- MgAg2Sn in P4/mmm: DFT-PBEsol electronic density of states near the Fermi level (within about 0.4 eV) 0.294 states/eV per atom
- SnZrS$_{2}$Se$_{2}$ in P$\bar{3}$m1, No. 164, Sb$_\text{Sn}$ defect, on 1 of 4 sublattice sites: vdW-DF-cx (remark: doubtful: the moment doesn't fit the electron count, so bands are partly filled on this k-mesh) total magnetization of the cell 0.552 Bohr magnetons, largest on-site spin moment 0.085 Bohr magnetons
- rutile vanadium dioxide in P4$_{2}$/mnm, No. 136: DFT (LDA) electronic density of states near the Fermi level (within about 0.4 eV) 0.655 states/eV per atom, electron spin polarization in an energy window around E$_{F}$ 48.65 %, largest on-site spin moment 0.923 Bohr magnetons
- InIrY$_{2}$ in P4/mmm, No. 123: DFT-HSE06 (remark: doubtful) electronic density of states near the Fermi level (within about 0.2 eV) 0.467 states/eV per atom